Ir₂Ba₂Si₂B (space group C2/m) by r2SCAN → field gradient Vzz (Ir) 9.00 ×10²¹ V/m², field gradient's asymmetry (Ir) 0.01
C₅H₅AuClOP (space group Fdd2) by r2SCAN+rVV10 → field gradient Vzz (Au) -50.5 ×10²¹ V/m², field gradient's asymmetry (Au) 0.10, quadrupole coupling size (Au) 668 MHz, highest NQR line (Au) 335 MHz